Computed values

Compound	System	Theory	Remark	Result
Mo_Al near the a-Al2O3/monolayer MoS2 interface	2.9 Å into the amorphous Al2O3 from interface 1, at a site bonded to 4 O	HSE06+D3(BJ)	one site in one model; one charge is only metastable; the glass itself may hold the carrier; this method missed its lab check	energy separation from the monolayer MoS2 VBM up to the (+3/+2) transition level -0.09 eV; ε(+3/+2) below the CBM of monolayer MoS2 2.21 eV; (+3/+2) charge transition level above the a-Al2O3 VBM 0.58 eV; conduction band minimum of amorphous Al2O3 minus the (+3/+2) charge transition level 4.85 eV
a Mo vacancy near the interface of amorphous SiO2 on monolayer MoS2	3.1 Å into the monolayer MoS2 from interface 2, at a site bonded to 6 S	HSE06+D3(BJ)	one site in one model; includes a wider rearrangement of the stack; the carrier is trapped on other atoms nearby; not converged with the cell's size; this method missed its lab check	energy separation from the monolayer MoS2 VBM up to the (+1/0) transition level 0.25 eV; ε(+1/0) below the CBM of monolayer MoS2 1.87 eV; (+1/0) charge transition level above the a-SiO2 VBM 3.03 eV; conduction band minimum of amorphous SiO2 minus the (+1/0) charge transition level 4.44 eV; energy separation from the monolayer MoS2 VBM up to the (0/-1) transition level 0.82 eV; ε(0/-1) below the CBM of monolayer MoS2 1.30 eV
O dangling bond (backed by two Hf) near the interface of amorphous HfO2 on monolayer MoS2	1.2 Å into the amorphous HfO2 from interface 2	HSE06+D3(BJ)	one site in one model; a metastable level; this method missed its lab check	energy separation from the monolayer MoS2 VBM up to the (0/-1) transition level 0.25 eV